r²SCAN+rVV10 on rev-vdW-DF2 geometries gives an ordered monolayer of the sulfonic acid C8H18O3S (R-SO3H → RSO3* + ½ H2, R = octyl) on bare Ni(111) (3.21 molecules per nm², 1 per cell) (remark: not checked against measurements; uncertain by about 0.2 μB) a change in the ferromagnetic slab's spin magnetic moment on monolayer formation of 0.2 μB per molecule. r²SCAN+rVV10 on rev-vdW-DF2 geometries predicts that an ordered monolayer of the alcohol C18H38O (R-OH → RO* + ½ H2, R = octadecyl) on bare Co(0001) surface (4.76 molecules per nm², 1 per cell) (remark: not checked against measurements; uncertain by about 0.2 μB) has a change in the ferromagnetic slab's spin magnetic moment on monolayer formation of 0.4 μB per molecule.